r2SCAN gives the (110) facet of Pd$_3$RhSc$_4$ [P4/mmm, No. 123] (11.3 Å slab) a calculated band gap of 0.00 eV.